DFT results

Calculations on Ti<sub>5</sub>Te (space group Cmmm) (at 8 GPa) with PBEsol yield a lowest optical phonon at the zone centre (negative if imaginary) of -81.81 cm⁻¹.
With HSE06, we obtain for Ta<sub>2</sub>Ca<sub>3</sub>O<sub>8</sub> (space group R-3m) a calculated smallest direct gap of 5.715 eV.
With PET-OMAD-S (machine-learned potential), we obtain for Nb4VCrC2N4 (space group Cm) (+1.5% biaxial strain in the (100) plane) an energy relative to the unstrained cell of 9.403 meV/atom and a mean in-plane stress, positive in tension of 9.729 GPa.
With MACE-MPA-0 (machine-learned potential), we obtain for AgLaSi (space group I-4m2) a volume of 24 Å³ per atom.
Calculations on Cd<sub>2</sub>Pt<sub>2</sub>La (space group I4/mmm) with PBEsol (remark: without LO-TO splitting) yield a top optical phonon of 161 cm⁻¹.
With r2SCAN, we obtain for TiTaN<sub>2</sub> (space group P321) a resistivity from phonons at 300 K (in the basal plane) of 46.92 μΩ cm, a resistivity from phonons at 300 K (along c) of 45.39 μΩ cm, an electron-phonon coupling constant λ of 0.422 and an electrons' mean free path at 300 K of 5.244 nm.
Calculations on Cu<sub>4</sub>Pt (space group I4/m) with HSE06 yield a volume of 13 Å³ per atom.
Calculations on GaAu<sub>3</sub>Ba<sub>2</sub> (space group Pmm2) with PET-OMAD-S (machine-learned potential) yield an energy of formation of -0.6 eV per atom.